Calculated properties

| compound | space group | method | result |
|---|---|---|---|
| PbCsAsCl6 | P312, no. 149 | r2SCAN+rVV10 | ab-plane effective electron mass 0.95 m_e; electron effective mass along the c axis 1.8 m_e |
| Ti2NiPtGe2 | Pm | DFT (r2SCAN) | electron effective mass in a direction tilted 2 degrees from the a axis 0.95 m_e; electron effective mass along b 1.4 m_e; electron effective mass me* at 2° from the (001) normal 5.6 m_e |
| LaS2 | Pnma | DFT (r2SCAN) | me*[100] 0.37 m_e; electron effective mass along the c axis 0.41 m_e; electron effective mass along b 0.63 m_e |
| Pb2RaP2 | R-3m, no. 166 | r2SCAN+rVV10 | ab-plane effective electron mass 0.13 m_e; electron effective mass along the c axis 0.69 m_e |